According to DFT-r2SCAN, an O atom (bonded to 1 In, 1 Ga and 2 Zn; 3.44 Å from the defect) at an O vacancy (charge 0; the missing O was bonded to 3 In; nearest metals In at 1.7 Å, In at 1.8 Å, In at 2.1 Å, Zn at 3.1 Å and In at 3.2 Å) in amorphous InGaZnO4 (remark: such values missed their lab check; a learned potential made the glass) has an electric quadrupole coupling constant C_Q of the O-17 nucleus of 2.75 MHz and an electric-field-gradient (EFG) asymmetry η of 0.43. According to HSE06 on r2SCAN geometries, an O atom (bonded to 3 Ga at 1.84 to 1.89 Å) in amorphous Ga-Zn-O with Ga:Zn = 1:1 (undefected host, quenched structure no. 2) (remark: such values missed their lab check; a learned potential made the glass) has an electric quadrupole coupling constant C_Q of the O-17 nucleus of 6.34 MHz.